## an As vacancy with added 2 H near the interface of Al2O3 on Ga-terminated GaAs(001), 1.7 Å into the GaAs from interface 1, the upper cation-terminated (001) face of GaAs against Al2O3
HISS results
remark: one site in one model; a metastable level in HSE06; the passivant doesn't stay bonded at the defect; the defect moves or rebonds away from this site; includes a wider rearrangement of the stack; its depth differs with its charge; the same calculation in HSE06 missed its lab check
thermodynamic charge-state transition energy (+3/+2) from the valence band top of GaAs: 0.75 eV